Q: What does MACE-MPA-0 (machine-learned potential) give for zinc-blende GaAs (space group F-43m) (+1% uniaxial strain along [111])?
A: The lowest optical phonon at the zone centre (negative if imaginary) is 244.2 cm⁻¹.

Q: What does DFT-PBE give for ZrHf2Lu (space group Pmm2, no. 25)?
A: The transverse speed of sound in a polycrystal is 2.224 km/s and the elastic Debye temperature is 255.5 K.

Q: What does vdW-DF-cx give for CrN (space group P63/mmc, no. 194) (using the MoN cell parameters)?
A: The magnetic moment is 0.14 μB/atom.

Q: What does DFT (r2SCAN) give for Sn3Ag12Sb (space group Pmm2, no. 25) (uniaxially strained by +0.8% along [001])?
A: The longest distance from Sn to its first shell of neighbours is 3.079 Å and the mean transverse strain is -0.293 %.

Task: estimate the DFT-PBEsol result for NbTaSrLi2O7 (space group I4mm, no. 107) (uniaxially strained by -2% along [001]).
Answer: lattice constant a 3.959 Å, lattice constant c 17.72 Å, density 5.828 g/cm³, mean distance to the nearest neighbour 2.024 Å, shortest distance from Li to its first shell of neighbours 2.039 Å and longest distance from Li to its first shell of neighbours 2.040 Å

Q: What does DFT-PBE give for Pb9Ni2K (space group P6/mmm, no. 191)?
A: The largest spin moment on one atom is 0.000 μB.

Task: estimate the HSE06@PBE result for AlB2N3 (space group C2/m, no. 12) (pressurized to 1 GPa).
Answer: computed smallest direct gap 4.481 eV

Q: What does DFT-PBEsol give for CsCNS (space group Pnma, no. 62) (+2.4% shear, axes [010] and [001])?
A: The electron effective mass is 0.88 m_e.

Task: estimate the PW91 result for Au5Sb (space group R32, no. 155).
Answer: volume 19.0 Å³/atom

Task: estimate the PET-OMat-S (machine-learned potential) result for K2Ge2Se5 (space group C2/c, no. 15) (remark: doubtful: it relaxed to a cell whose proportions differ from the given one's by over 8%; without LO-TO splitting).
Answer: highest zone-center phonon 309 cm-1

Q: What does DFT (LDA) give for a two-dimensional crystal of ReMoTe4 (uniaxial strain εxx = +1.6%, x ∥ shortest lattice vector)?
A: The work function is 4.65 eV.

Task: estimate the SevenNet-l3i5 (machine-learned potential) result for In2GaAs3 (space group Imm2) (+1% biaxial strain in the (001) plane) (remark: without LO-TO splitting).
Answer: highest zone-center phonon 219 cm-1

Task: estimate the PBE+D3 result for PbTlI3 (space group Pm-3m, no. 221).
Answer: hole mass (harmonic mean over directions) 0.106 m_e

Task: estimate the PBE0 result for monoclinic HfO2 (space group P21/c, no. 14).
Answer: computed band gap 6.44 eV
In the lab, HfO2 (P21/c) shows a band gap of 5.8 eV (monoclinic).

Q: What does mBJ give for NaOH (space group Pbcm, no. 57) (-0.75% (010) biaxial strain)?
A: The electron effective mass is 0.59 m_e.

Task: estimate the rev-vdW-DF2 result for alpha-PbO (space group P4/nmm).
Answer: shear modulus (Hill average) 11.54 GPa, Young's modulus (Hill average) 30.43 GPa and Poisson's ratio (Hill average) 0.318

Task: estimate the DFT (r2SCAN) result for A15 Nb3Al (space group Pm-3n) (+1% uniaxial strain along [110]) (remark: doubtful: the cells may differ in a second way, such as a distortion that only some of them made, so their differences needn't come from the stated change).
Answer: volume 17.4 Å³/atom

Task: estimate the DFT-PBEsol result for Zn8Cd2S8TeSe (space group Pm, no. 6) (under uniaxial strain of +1.5% in the [100] direction, other dimensions fixed).
Answer: hole mass (harmonic mean over directions) 0.306 m_e, energy relative to the unstrained cell 1.295 meV/atom and uniaxial stress, positive in tension 1.548 GPa

Task: estimate the HSE06@PBE result for GeZnSSe (space group P-6m2, no. 187).
Answer: computed smallest direct gap 1.241 eV

Q: What does DFT-PBEsol give for tetragonal WSi2 (-1.2% (001) biaxial strain)?
A: The density of states within about 0.2 eV of the Fermi level is 0.088 states/eV per atom, the energy relative to the unstrained cell is 6.644 meV/atom and the mean in-plane stress, positive in tension is -6.706 GPa.

Task: estimate the DFT-PBEsol result for Na3SbO4 (space group P-43n, no. 218) (ε_biax = +2% in the (111) plane, all other strains zero).
Answer: electron effective mass 0.40 m_e

Task: estimate the DFT-PBE result for SnSiC2 (space group P63mc, no. 186) (-2.4% (0001) biaxial strain).
Answer: lattice constant a 3.261 Å, lattice constant c 11.12 Å, density 5.538 g/cm³, mean distance to the nearest neighbour 1.945 Å, shortest distance from Si to its first shell of neighbours 1.859 Å and longest distance from Si to its first shell of neighbours 1.973 Å

Task: estimate the hybrid DFT (HSE06) result for Sc2InN3 (space group P-3m1) (+3.6% shear strain between [0001] and [1-100]).
Answer: computed smallest direct gap 2.188 eV

Task: estimate the DFT-PBEsol result for HfZrSiGe (space group Pmmm, no. 47).
Answer: formation energy -0.59 eV/atom